{"compound": "ZrSc3Ir6In4", "space_group": "Pm", "method": "DFT (r2SCAN)", "density of states within about 0.4 eV of the Fermi energy [states/eV per atom]": 0.556, "mixing enthalpy with respect to R3m Sc₂Ir₃In₂ and R3m Zr₂Ir₃In₂ [meV per atom]": 3.396}
{"compound": "MnCo", "space_group": "Pmma", "system": "(100) face, 7.8 Å film", "method": "DFT (r2SCAN)", "density of states within about 0.2 eV of the Fermi energy [states/eV per atom]": 1.350}
{"compound": "MgIrCoAl", "space_group": "F-43m", "system": "rhodium incorporated on the cobalt sublattice, 1 in 8", "method": "PET-OMat-S (machine-learned potential)", "substitution energy [eV]": -1.15}
{"compound": "MgTiAuAg", "space_group": "F-43m", "system": "(110) surface, 11.4 Å film", "method": "DFT-PBEsol", "work function [eV]": 4.12}
{"compound": "Ca₉In₄", "space_group": "I4/m", "method": "PET-OMat-S (machine-learned potential)", "E_form [eV/atom]": -0.34}
{"compound": "Zr3Ni4Si2", "space_group": "P31m", "method": "HSE12s+SOC", "density of states within about 0.4 eV of the Fermi energy [states/eV per atom]": 0.554}
{"compound": "IrPt₃", "space_group": "P4/nmm", "system": "(100) face, 6.9 Å film", "method": "hybrid DFT (HSE06)", "density of states within about 0.2 eV of the Fermi energy [states/eV per atom]": 0.984}
{"compound": "ZrSn₃Se₈", "space_group": "P2/m", "method": "HSE06+D3", "lattice parameter a [Å]": 6.383, "b [Å]": 7.627, "unit-cell parameter c [Å]": 6.606, "density ρ [g/cm^3]": 5.572, "average nearest-neighbor distance ⟨dNN⟩ [Å]": 2.693, "conventional unit cell angle β [degrees]": 90.30}
{"compound": "Cu₃SbTe₄", "space_group": "I-42m", "method": "DFT-PBEsol", "remark": "without LO-TO splitting", "maximum zone-center phonon frequency (no LO-TO splitting) [cm-1]": 187}
{"compound": "SiTe", "space_group": "R-3m", "system": "sheet, 1 layer", "method": "DFT (LDA)", "density of states within about 0.2 eV of the Fermi energy [states/eV per atom]": 0.158}
{"compound": "Mg₆AuGa", "system": "thin (100)-oriented layer, about 7 Å thick ({110} on the underlying tetragonal axes)", "method": "hybrid DFT (HSE06)", "theoretical bandgap [eV]": 0.00}
{"compound": "Ir₄NiPd₄", "space_group": "Imm2", "method": "DFT-PBEsol", "density of states within about 0.4 eV of the Fermi energy [states/eV per atom]": 1.426, "mixing enthalpy with respect to I4/mmm Ir₄Ni₅ and I4/mmm Ir₄Pd₅ [meV per atom]": 14.88}
{"compound": "CmO₂", "space_group": "Fm-3m", "system": "(311) face, 9.7 Å film", "method": "DFT (r2SCAN)", "remark": "doubtful: it includes the strain energy of another functional's geometry", "surface energy σ [J/m²]": 1.57}
{"compound": "ScPt₂Ge", "space_group": "Cmcm", "method": "DFT (r2SCAN)", "density ρ [g/cm^3]": 12.67, "average nearest-neighbor distance ⟨dNN⟩ [Å]": 2.596, "lattice parameter a [Å]": 3.645, "b [Å]": 10.28, "unit-cell parameter c [Å]": 7.103, "average nearest-neighbor distance around Ge (CN = 9) [Å]": 2.666}
{"compound": "Y₅AuSe₄", "space_group": "I4/m", "method": "DFT-PBEsol", "remark": "without LO-TO splitting", "maximum zone-center phonon frequency (no LO-TO splitting) [cm-1]": 202}
{"compound": "Ti₃Co₂Cu₃", "space_group": "P-62m", "system": "(10-10) face, 11.2 Å film", "method": "WC", "density of states within about 0.2 eV of the Fermi energy [states/eV per atom]": 0.896}
{"compound": "Hf₄SiP", "space_group": "P4/mcc", "method": "DFT-PBEsol", "B0 [GPa]": 154}
{"compound": "HfZrCN", "space_group": "P3m1", "method": "DFT (r2SCAN)", "density of states within about 0.4 eV of the Fermi energy [states/eV per atom]": 0.217}
{"compound": "V₅S₄", "space_group": "I4/m", "method": "hybrid DFT (HSE06)", "density of states within about 0.2 eV of the Fermi energy [states/eV per atom]": 0.394}
{"compound": "SrGaP", "space_group": "Pnma", "system": "(110) face, 7.7 Å film", "method": "r2SCAN+rVV10", "surface energy σ [J/m²]": 0.96}
{"compound": "Eu₂ZnCu₃Ga₄", "space_group": "Cm", "method": "PET-OMat-S (machine-learned potential)", "average volume per atom [Å3/atom]": 18.7}
{"compound": "Ru5Pt", "space_group": "P-62m", "method": "DFT (r2SCAN)", "lattice parameter a [Å]": 4.707, "unit-cell parameter c [Å]": 4.303}
{"compound": "Pd₃AuSb₈", "space_group": "R-3", "system": "(0001) face, 11.3 Å film", "method": "DFT-PBEsol", "density of states within about 0.2 eV of the Fermi energy [states/eV per atom]": 0.477}
{"compound": "MnBSi", "space_group": "P2₁/m", "method": "DFT (r2SCAN)", "density of states within about 0.2 eV of the Fermi energy [states/eV per atom]": 0.177}